Calculated properties

Formula & Symmetry & Case & experimental value & Method & Remark & Result \\
\hline
germania & Pbca, orthorhombic & using the TiO$_2$ cell parameters & - & PBEsol & - & reciprocal of the direction-averaged inverse hole effective mass 3.273 m_0; median energy of optical excitations 8.295 eV \\
SrCdS$_2$O$_8$ & R$\bar{3}$, rhombohedral & - & - & r2SCAN+rVV10 & doubtful & reciprocal of the direction-averaged inverse hole effective mass 3.095 m_0 \\
C$_7$H$_4$NiO$_2$S$_7$ & C2/c, monoclinic & under 2 GPa & - & vdW-DF-cx & - & reciprocal of the direction-averaged inverse hole effective mass 2.718 m_0 \\
zincblende cadmium selenide & F$\bar{4}$3m, cubic & +1.5% uniaxial strain parallel to [111] & unstrained CdSe (P63mc): hole mass 0.6 m_e (density-of-states) & OFR2 & - & reciprocal of the direction-averaged inverse hole effective mass 0.191 m_0; E$_{strain}$ 0.747 meV/atom; σ (uniaxial, tension positive) 0.848 GPa \\
yttrium scandium aluminum nitride (Y$_6$ScAlN$_8$) & P2/m, monoclinic & - & - & r2SCAN+rVV10 & - & reciprocal of the direction-averaged inverse hole effective mass 0.395 m_0 \\
Ge$_4$SO$_7$ & R3, rhombohedral & - & - & r²SCAN & - & reciprocal of the direction-averaged inverse hole effective mass 2.449 m_0; median energy of optical excitations 6.639 eV \\
C$_{18}$H$_4$F$_4$N$_4$S$_4$ & P$\bar{1}$, triclinic & under 3 GPa & - & rVV10 & - & reciprocal of the direction-averaged inverse hole effective mass 1.387 m_0 \\
tetragonal tungsten(VI) oxide & P4/ncc, tetragonal & - & - & PBEsol & doubtful: the cell's symmetry or starting geometry may have kept it from a lower structure & reciprocal of the direction-averaged inverse hole effective mass 1.633 m_0 \\
B$_3$P$_2$As & Pmm2, orthorhombic & - & - & GFN1-xTB (tight binding) & - & reciprocal of the direction-averaged inverse hole effective mass 0.222 m_0; G$_H$ 132.7 GPa; Young's modulus E in the Hill approximation 311.5 GPa; Hill-averaged Poisson ratio 0.174; empirically predicted hardness H$_V$ 20.04 GPa \\
C$_{20}$H$_{10}$N$_2$ & P$\bar{1}$, triclinic & under 3 GPa & - & TASK & - & reciprocal of the direction-averaged inverse hole effective mass 2.157 m_0 \\
disodium cyanamide & C2/m, monoclinic & +2% biaxial strain in (001), no Poisson relaxation & - & TASK & doubtful & reciprocal of the direction-averaged inverse hole effective mass 2.473 m_0 \\
C$_{10}$H$_6$As$_4$Te$_4$ & Fmmm, orthorhombic & - & - & r2SCAN+D3(BJ)-ATM & - & reciprocal of the direction-averaged inverse hole effective mass 0.872 m_0 \\
Ga$_3$Al$_2$N$_2$P$_3$ & Cm, monoclinic & - & - & TASK & - & reciprocal of the direction-averaged inverse hole effective mass 0.420 m_0 \\
Ba2Al2O5 & P4/mmm & - & - & TASK & doubtful & reciprocal of the direction-averaged inverse hole effective mass 0.840 m_0 \\
Sr$_4$SeTe$_3$ & Cmmm, orthorhombic & -2.4% uniaxial strain parallel to [100] & - & GLLB-SC & - & reciprocal of the direction-averaged inverse hole effective mass 0.465 m_0 \\
strontium calcium copper oxide (SrCaCu$_4$O$_4$) & I$\bar{4}$m2, tetragonal & shear strain of +4.5% between the [100] and [001] directions & - & r²SCAN & - & reciprocal of the direction-averaged inverse hole effective mass 0.720 m_0; E$_{strain}$ 2.380 meV/atom; shearing stress 1.229 GPa \\